DFT results

| formula | symmetry | case | functional | remark | result |
|---|---|---|---|---|---|
| CuAl2 | I4/mcm | Al vacancy | PBEsol | the same calculation in r2SCAN missed its lab check on diffusion in compounds | migration barrier perpendicular to the c axis 0.56 eV; basal-plane diffusion activation energy Q, E_f + E_m, stoichiometric composition at 300 °C 1.90 eV; migration energy E_m (∥ c) 0.56 eV; activation energy for diffusion along c (formation + migration), stoichiometric crystal at 300 °C 1.90 eV |
| diffusion of the Al self-interstitial along the coincidence interface of NiAl(110) with Si-terminated 3C-SiC(111) | - | matched at 10:14 surface cells, rotated by 10.9°, SiC strained by 1.4% and -0.6% | RPBE | the same calculation in r2SCAN missed its lab check; an idealized interface; the defect's lowest form includes an antisite, and might come apart; a path might leave an antisite behind | activation energy for migration along [1-10] 1.18 eV |